First-principles data

Formula	Symmetry	System	Functional	Net spin on all the La atoms [electrons]	Net spin on all the N atoms [electrons]	Net spin on all the O atoms [electrons]
hexagonal La2O3	P-3m1	N on O's site next to N on O's site, charge +2, spin 1, on the O site with 6 La at a mean 2.73 Å and the O site with 4 La at a mean 2.39 Å, about Cs symmetry	HSE06	0.23	1.65	0.12